compound & space group & case & functional & remark & result \\
\hline
cubic PtSeSn & P2_13, #198 & (2 1 0)-oriented surface & r²SCAN+rVV10 & - & γ_surf 1.27 J/m^2 \\
Ba24Bi15O60(PO4) & R3m & - & r2SCAN meta-GGA & - & total magnetic moment per atom 0.00 μB/atom \\
Hf3SbN & Cmcm & - & r2SCAN meta-GGA & - & formation energy -1.06 eV/atom \\
monoclinic CoCu2O5 & C2/c, #15 & (1 0 -1)-oriented surface & PET-MAD, on structures that it relaxed and DFT didn't & on (10−1) & Ea(H2(g) dissociative adsorption, MLIP//MLIP) 0.00 eV \\
ZrIn & P4/mmm & (211) surface & r2SCAN meta-GGA & - & E_vac − EF 3.84 eV \\
Ag2Ga & P-62m & - & r2SCAN meta-GGA & - & calculated density 9.42 g/cm3; ΔE vs. competing phases 1 meV atom⁻¹; energy of cohesion 2.87 eV/atom; DOS at the Fermi level 0.31 per eV per atom \\
cinnabar (mercury(II) sulfide) & P3_221, #154 & Ag replacing Hg & r²SCAN+rVV10, against HSE06's band edges & - & acceptor energy level EA measured from the top of the valence band 0.75 eV; deepest defect transition level, from the nearer of the VBM and CBM 0.75 eV; defect-related photoluminescence (PL) peak energy 1.13 eV; classical capture barrier 0.95 eV \\
tetragonal zinc diselenide (ZnSe2) & P-42_1m, #113 & - & an optimally tuned hybrid (PBE-based) & - & optimally tuned short-range exact-exchange fraction 32.8 %; WF spread Ω for the orbital used to tune the hybrid 2.63 Å² \\
tetragonal GaYZn3 & I4mm, #107 & - & r2SCAN meta-GGA & - & formation energy -0.46 eV/atom \\
monoclinic BiSb3Te6 & Cm, #8 & - & r²SCAN+rVV10 & - & formation energy -0.17 eV/atom \\
orthorhombic CaCoCr2Mg28O32 & Fmm2, #42 & - & HSE06 hybrid DFT & the magnetic order is undecided & total magnetic moment per atom 0.14 μB/atom \\
rhombohedral PbSeSnTe & R3m, #160 & - & the study of doping limits (r²SCAN+rVV10, against HSE06's band edges) & - & upper limit of the Fermi level under n-type doping, measured down from the CBM 0.152 eV; p-type doping limit above the VBM -0.58 eV \\
Mn3FeCo4 & P4/mmm & - & r2SCAN meta-GGA & - & formation energy -0.16 eV/atom \\
orthorhombic CsNaO3Ti & Cmcm, #63 & - & r2SCAN meta-GGA & - & calculated density 4.43 g/cm3; ΔE vs. competing phases -2 meV atom⁻¹; energy of cohesion 5.14 eV/atom \\
monoclinic BiNaO2 & C2/c, #15 & - & HSE06 hybrid DFT & - & calculated band gap 1.84 eV \\
tetragonal Al32NP15Sb16 & I-4, #82 & - & HSEsol & - & calculated SOC-corrected band gap 1.48 eV; calculated density 3.62 g/cm3; ΔE vs. competing phases 64 meV atom⁻¹ \\